B2 ZnRh; DFT-r2SCAN; second-order elastic constant C11: 268 GPa; second-order elastic constant C12: 161 GPa; second-order elastic constant C44: 113 GPa
NiMg₃La [P2₁/m, no. 11]; DFT-r2SCAN; second-order elastic constant C11: 90.0 GPa; second-order elastic constant C12: 26.9 GPa; second-order elastic constant C13: 30.9 GPa; second-order elastic constant C22: 70.6 GPa; second-order elastic constant C23: 28.5 GPa; second-order elastic constant C33: 83.8 GPa
Heusler InAu₂La [Fm3̄m, no. 225]; DFT-r2SCAN; second-order elastic constant C11: 110 GPa; second-order elastic constant C12: 69.9 GPa; second-order elastic constant C44: 7.2 GPa
Ca2ScPt3Si4 [P-4m2]; DFT-r2SCAN; second-order elastic constant C11: 163 GPa; second-order elastic constant C12: 77.1 GPa; second-order elastic constant C13: 103 GPa; second-order elastic constant C33: 177 GPa; second-order elastic constant C44: 45.8 GPa; second-order elastic constant C66: 37.4 GPa
6-MnP4 [P-1]; DFT-r2SCAN; second-order elastic constant C24: -1.3 GPa; second-order elastic constant C25: 16.5 GPa; second-order elastic constant C26: 1.7 GPa; second-order elastic constant C34: -3.8 GPa; second-order elastic constant C35: -17.0 GPa; second-order elastic constant C36: -2.3 GPa
Pt₅ScB [P4/mmm, no. 123]; DFT-r2SCAN (remark: elastically unstable); second-order elastic constant C11: 329 GPa; second-order elastic constant C12: 252 GPa; second-order elastic constant C13: 147 GPa; second-order elastic constant C33: 401 GPa; second-order elastic constant C44: -26.6 GPa; second-order elastic constant C66: 194 GPa
Ti2VAl [P4/mmm]; DFT-r2SCAN; second-order elastic constant C11: 153 GPa; second-order elastic constant C12: 120 GPa; second-order elastic constant C13: 102 GPa; second-order elastic constant C33: 178 GPa; second-order elastic constant C44: 78.4 GPa; second-order elastic constant C66: 92.6 GPa
Sc₄MgS₅ [I4/m, no. 87]; DFT-r2SCAN; second-order elastic constant C16: 22.5 GPa
Co₂BaSi₂ [I4/mmm, no. 139]; DFT-r2SCAN; second-order elastic constant C11: 173 GPa; second-order elastic constant C12: 53.0 GPa; second-order elastic constant C13: 50.6 GPa; second-order elastic constant C33: 87.2 GPa; second-order elastic constant C44: 57.7 GPa; second-order elastic constant C66: 72.5 GPa
AlPSe₂S₂ [P1, no. 1]; r2SCAN+rVV10; second-order elastic constant C11: 49.5 GPa; second-order elastic constant C12: 3.7 GPa; second-order elastic constant C13: 27.2 GPa; second-order elastic constant C22: 48.8 GPa; second-order elastic constant C23: 27.5 GPa; second-order elastic constant C33: 45.4 GPa
Sc₆As₅Te [C2/m, no. 12]; DFT-r2SCAN; second-order elastic constant C44: 71.0 GPa; second-order elastic constant C55: 71.1 GPa; second-order elastic constant C66: 59.7 GPa; second-order elastic constant C15: -15.4 GPa; second-order elastic constant C25: 16.8 GPa; second-order elastic constant C35: 0.3 GPa
Ca2CoNi3Ge4 [P-4m2]; DFT-r2SCAN; second-order elastic constant C11: 174 GPa; second-order elastic constant C12: 44.3 GPa; second-order elastic constant C13: 85.9 GPa; second-order elastic constant C33: 159 GPa; second-order elastic constant C44: 57.1 GPa; second-order elastic constant C66: 41.7 GPa
Ca₃P₃N₇ [P2/c, no. 13]; DFT-r2SCAN; second-order elastic constant C11: 276 GPa; second-order elastic constant C12: 85.5 GPa; second-order elastic constant C13: 89.9 GPa; second-order elastic constant C22: 159 GPa; second-order elastic constant C23: 44.7 GPa; second-order elastic constant C33: 161 GPa
AlPtHf [P6̄2m, no. 189]; DFT-r2SCAN; second-order elastic constant C11: 237 GPa; second-order elastic constant C12: 112 GPa; second-order elastic constant C13: 171 GPa; second-order elastic constant C33: 193 GPa; second-order elastic constant C44: 93.6 GPa
tetragonal perovskite SnTiO₃ [P4mm, no. 99]; DFT-r2SCAN; second-order elastic constant C11: 190 GPa; second-order elastic constant C12: 90.2 GPa; second-order elastic constant C13: 51.3 GPa; second-order elastic constant C33: 58.3 GPa; second-order elastic constant C44: 27.8 GPa; second-order elastic constant C66: 105 GPa
Sc3Zn2In4 [C2/m]; DFT-r2SCAN; second-order elastic constant C11: 142 GPa; second-order elastic constant C12: 53.4 GPa; second-order elastic constant C13: 33.8 GPa; second-order elastic constant C22: 151 GPa; second-order elastic constant C23: 49.7 GPa; second-order elastic constant C33: 131 GPa
InMgBa₂ [Cmcm, no. 63]; DFT-r2SCAN; second-order elastic constant C44: 18.8 GPa; second-order elastic constant C55: 7.6 GPa; second-order elastic constant C66: 10.0 GPa
RuMoV₂ [P4/mmm, no. 123]; DFT-r2SCAN; second-order elastic constant C11: 408 GPa; second-order elastic constant C12: 217 GPa; second-order elastic constant C13: 150 GPa; second-order elastic constant C33: 474 GPa; second-order elastic constant C44: 96.4 GPa; second-order elastic constant C66: 173 GPa
Al₇Ag₂Ca₂Sr [R3̄m, no. 166]; DFT-r2SCAN; second-order elastic constant C11: 125 GPa; second-order elastic constant C12: 35.3 GPa; second-order elastic constant C13: 37.0 GPa; second-order elastic constant C33: 141 GPa; second-order elastic constant C44: 47.0 GPa; second-order elastic constant C14: -3.3 GPa
IrNiLa₄ [C2/m, no. 12]; DFT-r2SCAN; second-order elastic constant C11: 20.6 GPa; second-order elastic constant C12: 17.4 GPa; second-order elastic constant C13: 17.3 GPa; second-order elastic constant C22: 57.6 GPa; second-order elastic constant C23: 36.8 GPa; second-order elastic constant C33: 53.5 GPa
Fe₁₃O₁₅ [P1̄, no. 2]; r2SCAN+U; second-order elastic constant C45: -0.1 GPa; second-order elastic constant C46: -3.1 GPa; second-order elastic constant C56: -1.0 GPa
In₃LaSe₆ [P2₁/m, no. 11]; r2SCAN+rVV10; second-order elastic constant C46: 0.1 GPa
Zn₂Ni₃B [C2/m, no. 12]; DFT-r2SCAN; second-order elastic constant C11: 277 GPa; second-order elastic constant C12: 143 GPa; second-order elastic constant C13: 127 GPa; second-order elastic constant C22: 245 GPa; second-order elastic constant C23: 145 GPa; second-order elastic constant C33: 303 GPa
PtPd₆Si [R3̄, no. 148]; DFT-r2SCAN; second-order elastic constant C11: 237 GPa; second-order elastic constant C12: 135 GPa; second-order elastic constant C13: 148 GPa; second-order elastic constant C33: 209 GPa; second-order elastic constant C44: 22.3 GPa; second-order elastic constant C14: -7.1 GPa
Al₄Rh₂La₃ [C2/m, no. 12]; DFT-r2SCAN; second-order elastic constant C11: 101 GPa; second-order elastic constant C12: 62.7 GPa; second-order elastic constant C13: 43.9 GPa; second-order elastic constant C22: 130 GPa; second-order elastic constant C23: 42.5 GPa; second-order elastic constant C33: 125 GPa
AlAuTe₂ [Pccm, no. 49]; r2SCAN+rVV10; second-order elastic constant C44: 6.7 GPa; second-order elastic constant C55: 17.9 GPa; second-order elastic constant C66: 16.0 GPa
ordered Ba₀.₅Sr₀.₅F₂ [P4/mmm, no. 123]; DFT-r2SCAN; second-order elastic constant C11: 104 GPa; second-order elastic constant C12: 46.5 GPa; second-order elastic constant C13: 46.8 GPa; second-order elastic constant C33: 113 GPa; second-order elastic constant C44: 28.7 GPa; second-order elastic constant C66: 31.1 GPa
ScLaO₂Se [Cmcm, no. 63]; DFT-r2SCAN (remark: elastically unstable); second-order elastic constant C11: 167 GPa; second-order elastic constant C12: 38.3 GPa; second-order elastic constant C13: 64.6 GPa; second-order elastic constant C22: 131 GPa; second-order elastic constant C23: 39.7 GPa; second-order elastic constant C33: 177 GPa
MoTa₂B₂ [P4/mbm, no. 127]; DFT-r2SCAN; second-order elastic constant C11: 611 GPa; second-order elastic constant C12: 122 GPa; second-order elastic constant C13: 158 GPa; second-order elastic constant C33: 545 GPa; second-order elastic constant C44: 228 GPa; second-order elastic constant C66: 191 GPa
triarsenic acid [P1̄, no. 2]; r2SCAN+rVV10; second-order elastic constant C24: -10.3 GPa; second-order elastic constant C25: -6.3 GPa; second-order elastic constant C26: -1.8 GPa; second-order elastic constant C34: 2.0 GPa; second-order elastic constant C35: -19.4 GPa; second-order elastic constant C36: -4.4 GPa
double perovskite Sr2NiTeO6 [C2/m]; r2SCAN+U; second-order elastic constant C46: 6.2 GPa
Bi₄In₂MgBa₂ [C2/m, no. 12]; r2SCAN+rVV10; second-order elastic constant C44: 17.2 GPa; second-order elastic constant C55: 23.1 GPa; second-order elastic constant C66: 20.8 GPa; second-order elastic constant C15: -1.1 GPa; second-order elastic constant C25: -4.2 GPa; second-order elastic constant C35: -2.2 GPa